PET-OMat-S (machine-learned potential) predicts that tetragonal NiCo$_2$ in I4/mmm, No. 139 has a G$_{Hill}$ of 95.38 GPa, a Young's modulus (Voigt–Reuss–Hill average) of 241.9 GPa, a second-order elastic constant C$_{11}$ of 336.6 GPa, a second-order elastic constant C$_{12}$ of 53.70 GPa, a second-order elastic constant C$_{13}$ of 135.0 GPa and a second-order elastic constant C$_{33}$ of 245.1 GPa. HISS gives Rb2PdH4 in I4/mmm a G$_{Hill}$ of 6.80 GPa, a Young's modulus (Voigt–Reuss–Hill average) of 17.58 GPa, a second-order elastic constant C$_{11}$ of 22.44 GPa, a second-order elastic constant C$_{12}$ of 9.15 GPa, a second-order elastic constant C$_{13}$ of 9.14 GPa and a second-order elastic constant C$_{33}$ of 28.96 GPa.